Formula & System & Functional & Remark & Stable charge state at the VBM of 4H-SiC [e] & Stable charge state for E_F at the 4H-SiC conduction band minimum [e] \\
\hline
Si vacancy with added H near the interface of nitrided SiO2 on 4H-SiC(11-20) & 2.2 Å into the 4H-SiC from interface 1 & HISS & one site in one model; shallow levels aren't counted; the passivant doesn't stay bonded at the defect; the defect moves or rebonds away from this site; includes a wider rearrangement of the stack; its rebonding leaves an atom further out short of a bond; its depth differs with its charge; a broken-symmetry spin state & 3 & -3 \\